Computed values

r²SCAN with semicore states predicts that an O atom (bonded to 1 In and 2 Ga at 1.83 to 2.22 Å) in a-InGaZnO4 at a low density of 5.53 g/cm³ (undefected host, quenched structure no. 4) (remark: such values missed their lab check; a learned potential made the glass) has a quadrupole coupling C_Q of ¹⁷O of 5.56 MHz.